crystal  space group  method  result
CuIn2AsS2  I-4m2  HSE06  mean atomic volume 23.8 Å^3/atom
Ba1 Ge1 Na1  Cmcm, orthorhombic  r2SCAN  compression modulus 18 GPa
copper(II) pyrovanadate(110)  Fdd2, orthorhombic  r2SCAN  surface energy per unit area 0.49 J/m2
Cd2 Cu1 Ga1 Te4  I$\bar{4}$2m, tetragonal  HSE06 with spin-orbit coupling where it matters, at 300 K  HSE06 density-of-states hole mass m$_{dh}$ 0.44 m_0
aluminum monosulfide  Pnnm, orthorhombic  r2SCAN  formation energy per atom -0.97 eV/atom
Hf1 N1 Zr1  Pmn2$_1$, orthorhombic  r2SCAN  mass per unit volume 10.00 g/cc; formation energy with respect to competing phases 2 meV atom⁻¹; atomization energy per atom 7.01 eV/atom; DOS(E$_F$) 0.42 per eV per atom
Ge1 Pd1 Y2(100)  P2$_1$/m, monoclinic  r2SCAN  H adsorption energy (r2SCAN) -0.74 eV; S adsorption energy (r2SCAN) -3.176 eV; hydrogen adsorption energy minus sulfur adsorption energy with the r2SCAN meta-GGA functional 2.43 eV
Be2 O5 Sr3  P2$_1$/c, monoclinic  r2SCAN+rVV10  mean atomic volume 13.7 Å^3/atom
cubic double perovskite barium zinc tungstate(331)  -  r2SCAN  surface energy per unit area 1.09 J/m2
C3 Cr2 Nb2(31$\bar{1}$)  C2/m, monoclinic  r2SCAN+rVV10  E$_{vac}$ − E$_F$ 4.18 eV
As1 Bi7 Ca12 Ge12 O48  R$\bar{3}$, rhombohedral  r2SCANh  magnetic moment 0.00 μB/atom
Co5 Ru11  P4/mmm, tetragonal  r2SCAN  lowest antisite pair formation energy -0.28 eV